First-principles data

## Fe3PbGe2 (space group P6/mmm)
r2SCAN results
remark: doubtful: it includes the strain energy of another functional's geometry
energy of mixing from FeGe and FePb in the P6/mmm structure: 45.07 meV/atom